First-principles data

ordered Ba0.5Sr0.5Zr0.5Ti0.5O3 (F-43m) by DFT-PBE (remark: doubtful: the cell and its end members may not have kept one structure) -> excess enthalpy over a mechanical mixture of Fm-3m Ba2ZrTiO6 and Fm-3m Sr2ZrTiO6 3.655 meV/atom